First-principles data

| crystal | case | functional | remark | principal ¹⁷⁷Hf hyperfine value (smallest in size) [MHz] | principal ¹⁷⁷Hf hyperfine value (middle in size) [MHz] | principal ¹⁷⁷Hf hyperfine value (largest in size) [MHz] |
|---|---|---|---|---|---|---|
| m-HfO₂ | Ca dopant on a Hf site complexed with a Nb dopant on a Hf site (Ca_{Hf}–Nb_{Hf}), charge -2, spin 1/2, about C1 symmetry, nucleus: Hf with 7 O at 2.05 to 2.24 Å, 3.41 Å from the atom with the most spin | DFT-HSE06 | hardly checked against measurements for such a metal; the isotropic part lacks core polarization | 14.4 | 14.9 | 15.6 |